{"formula": "Al3 Cr2 Li1 O8", "sg": "No. 44", "xc": "r2SCAN+U", "ρ_calc [g/cm^3]": 4.05, "formation energy with respect to competing phases [meV/atom]": 26}
{"formula": "O6 Ra2 Tc1 Ti1", "sg": "No. 38", "xc": "r2SCAN+U", "ρ_calc [g/cm^3]": 8.47, "formation energy with respect to competing phases [meV/atom]": 18}
{"formula": "O2 Pb1", "sg": "No. 137", "measured": "O2 Pb1 (P42/mnm): density 9.38 g/cm³ (given as specific gravity)", "xc": "optB86b-vdW", "ρ_calc [g/cm^3]": 9.92, "formation energy with respect to competing phases [meV/atom]": 32, "density of states at the Fermi level [per eV per atom]": 0.05}
{"formula": "Bi2 Li1 Na1 O4", "sg": "No. 5", "xc": "r²SCAN", "ρ_calc [g/cm^3]": 6.80, "formation energy with respect to competing phases [meV/atom]": 55, "cohesion energy [eV/atom]": 3.81}
{"formula": "Co3 Ga3 Mn1 Ni1", "sg": "No. 166", "xc": "GGA-PBE", "ρ_calc [g/cm^3]": 8.62, "formation energy with respect to competing phases [meV/atom]": 24, "cohesion energy [eV/atom]": 4.20, "density of states at the Fermi level [per eV per atom]": 0.61}
{"formula": "Cu4 Na1 S4", "sg": "No. 13", "xc": "r²SCAN", "ρ_calc [g/cm^3]": 4.02, "formation energy with respect to competing phases [meV/atom]": 50, "cohesion energy [eV/atom]": 3.60, "density of states at the Fermi level [per eV per atom]": 0.87}
{"formula": "Ba1 Pt1 Sb1", "sg": "No. 62", "xc": "r²SCAN", "ρ_calc [g/cm^3]": 9.51, "formation energy with respect to competing phases [meV/atom]": 121, "cohesion energy [eV/atom]": 4.39, "density of states at the Fermi level [per eV per atom]": 0.58}
{"formula": "Li4PdPt2O8", "sg": "C2/m", "xc": "r²SCAN", "ρ_calc [g/cm^3]": 6.91, "formation energy with respect to competing phases [meV/atom]": 40, "cohesion energy [eV/atom]": 4.23}